Task: estimate the r2SCAN+rVV10 result for the band of the La-O stretch of OH bonded to La (one mode per cell) at the reacting site after the step La-O-H* + HfCl4 → La-O-HfCl3* + HCl (earlier: LaCp3 binds at O-H and loses Cp as CpH, then H2O replaces the grafted group's Cp with OH, releasing CpH (twice)) on (101) surface of α-cristobalite SiO2 with 4.9 Q³ silanols/nm² (slab model with a cell area of 1.6 nm²) (remark: not checked against measurements; the product may have lower forms; less sure, as it couples to atoms that were held).
Answer: IIR per cell (E ⊥ surface) 46 km/mol